DFT results

Experiment gives unstrained TiO2 (anatase, I41/amd) a band gap of 3.25 eV.
Q: What does DFT-r2SCAN give for TiO2 (Pca21) (on the lattice of HfO2)?
A: The calculated band gap is 2.33 eV.

Q: What does B3LYP give for Mg2FeH6 (Fm-3m) (at 10 GPa)?
A: The calculated band gap is 4.68 eV.

Task: estimate the SCAN result for magnesium cadmium zinc selenide (MgCd3Zn2Se6) (P3m1) (+0.8% biaxial strain in the (11-20) plane).
Answer: calculated band gap 1.17 eV

Task: estimate the DFT-r2SCAN result for Mg5ZnO6 (P4/mmm).
Answer: calculated band gap 3.55 eV

Experimentally, unstrained Ta2O5 (phase not stated) has a band gap of 4.2 eV (300 K).
Q: What does WC give for Ta2O5 (Cmmm) (+1.6% biaxial strain in the (010) plane)?
A: The calculated band gap is 1.81 eV.

Measurements on unstrained PbTe (phase not stated) find a band gap of 0.31 eV (298 K, direct, at L point).
Q: What does DFT (LDA) give for PbTe (lead telluride) (P63/mmc) (+2.4% biaxial strain in the (11-20) plane)?
A: The calculated band gap is 0.00 eV.

Experiment gives SiC (2H, P63mc) a band gap of 3.3 eV.
Q: What does DFT-HSE06 give for SiC (silicon carbide) (Imm2)?
A: The calculated band gap is 1.23 eV.

Q: What does DD-RSH-CAM give for rhodium aluminum sulfide (RhAl3S6) (R-3) (+1.6% uniaxial strain along [0001], other dimensions held)?
A: The calculated band gap is 2.10 eV.